Calculated properties

Compound & Space group & System & Theory & Result & observed \\
\hline
PdNiSi$_{2}$ & Pmn2$_{1}$ & Ag incorporated on the Pd sublattice, 1 of 8 replaced & r2SCAN meta-GGA & lattice constant a 3.419 Å; b-axis length 5.386 Å; c 5.874 Å; avg. dopant–NN distance (10 neighbors) 2.628 Å; change in average atomic volume 0.787 % & - \\
Hg2SeTe & R3m & - & DFT (PBEsol) & lattice constant a 4.480 Å; c 21.94 Å & - \\
CdPt$_{3}$ & Pm$\bar{3}$m & - & DFT (PBEsol) & lattice constant a 3.981 Å; ρ$_{calc}$ 18.36 g/cc; average nearest-neighbour interatomic distance 2.815 Å; closest atom–atom distance 2.815 Å & a = 3.977 Å (α', ordered Cu3Au type) \\
NbMoN$_{2}$ & Pmm2 & Sb incorporated on the Mo sublattice, Sb doping level: 25% & DFT (PBEsol) & lattice constant a 2.908 Å; b-axis length 2.931 Å; c 5.053 Å; avg. dopant–NN distance (6 neighbors) 2.365 Å; change in average atomic volume 4.954 % & - \\